{"formula": "wurtzite GaN", "case": "Mg substitutional on Ga paired with a P substitutional on N, charge 0, spin 1/2, about C3v symmetry, nucleus: Ga with 4 N at 1.91 to 1.96 Å, 3.74 Å from the atom with the most spin, mean of 6 alike", "xc": "DD-PBE0 on HSE06 geometries", "remark": "the isotropic part lacks core polarization", "Fermi contact term for ⁶⁹Ga [MHz]": -7.83, "Ga-69 dipolar hyperfine constant A_dip (A∥ = A_iso + 2A_dip) [MHz]": 0.26}